HSE06 run on MgO (Fm3̄m), nitrogen–lithium complex (N_O–Li_Mg), charge +1, spin 1/2, about C1 symmetry, nucleus: Mg with 5 O at 2.04 to 2.12 Å and 1 N at 2.32 Å, 2.32 Å from the atom with the most spin, mean of 2 alike (remark: this charge is never the stable one; the isotropic part lacks core polarization) finished: isotropic part of the ²⁵Mg hyperfine tensor = -2.31 MHz, ²⁵Mg axial hyperfine parameter b (A∥ = a + 2b) = -1.11 MHz